First-principles data

Calculations on TlInGa2Br8 (I-4m2) with r2SCAN+rVV10 yield an energy above the hull (EAH) of 41 meV/atom, an energy of cohesion of 2.82 eV per atom, a crystallographic density Dx of 4.18 g cm⁻³ and a formation enthalpy with spin-orbit coupling of -0.887 eV per atom.